According to ωB97X-D3(BJ), the vapor-phase protolysis CoCl₂ + (CH₃)₃CNH₂ -> Co((CH₃)₃CNH)Cl + HCl has a length of the reacting Co–Cl bond in the first reactant of 2.09 Å, a BO_Mayer(Co–Cl) of the reacting bond in reactant 1 of 1.13, a Hirshfeld atomic charge on cobalt in reactant 1 of 0.44 e, a length of the reacting H–N bond in the second reactant of 1.02 Å and a H–N Mayer bond order in the second reactant (reacting bond) of 0.99.